Computed values

According to HSE06, V_O defect in the interface region of Si4O5N2 on Si(001) (4.7 Å into the amorphous Si4O5N2 from interface 1, total charge 0, reaction: among the atoms of Si-Si + a free H atom, a step that forms Si-H) (remark: one path at one site in one model; the start was held apart, and is no minimum; not checked against measurements) has a reaction energy (final less initial state) of -3.13 eV.
According to LC-ωPBE, threefold-coordinated Si with back bonds to one Ge, one O and one Si near the interface of HfO2/SiO2 on Si-strained Si0.75Ge0.25(001) (0.6 Å into the Si0.75Ge0.25 from interface 1, the upper (001) face of Si0.75Ge0.25 against SiO2, total charge 0, reaction: Si• + HCl → Si-Cl + H) (remark: one path at one site in one model; the molecule starts bonded to another atom; the released atom ends up bonded, not free; an end point may not be fully relaxed; the products have a lower arrangement; not checked against measurements) has a reaction energy (final less initial state) of 0.69 eV.
At the r2SCAN level, non-defect Al-O bond near the interface of a-InGaZnO4 covered by a-Al2O3 (0.1 Å into the amorphous InGaZnO4 from interface 1, total charge 0, reaction: Al-O + H2 → Al-H + H-O) (remark: one path at one site in one model; the bonds that change differ from those named; not checked against measurements) shows a reaction energy (final less initial state) of 1.68 eV.
At the HISS level, an N vacancy near the interface of Si3N4 on the polar faces of GaN (5.3 Å into the amorphous Si3N4 from interface 2, the N face, (000-1), of GaN against Si3N4, total charge +2, reaction: H in the N vacancy → the vacancy + H on a nearby anion) (remark: one path at one site in one model; not checked against measurements) shows a reaction energy (final less initial state) of 0.46 eV.